Compound	Symmetry	Case	Functional	Remark	Result
WMo	Ama2	+1.2% uniaxial strain along [010]	DFT-PBE	-	atomic volume 16 Å3/atom
AgY2Ge2	P4/mbm	+2% biaxial strain in the (100) plane	DFT-r2SCAN	doubtful: the average over energy may be far from the value at the Fermi level itself, and can even change the other way	mean density of states in a window of roughly ±0.2 eV centred on EF 0.462 states/eV per atom
tetragonal SnSi₄Ge₅	No. 119	-	GFN1-xTB (tight binding)	-	G_VRH 33.86 GPa; Hill-averaged Young's modulus 88.14 GPa; stiffness matrix element C11 126.6 GPa; stiffness matrix element C12 39.08 GPa; stiffness matrix element C13 57.08 GPa
monoclinic In₂TeS	No. 8	-	DFT-PBEsol	-	atomic volume 28 Å3/atom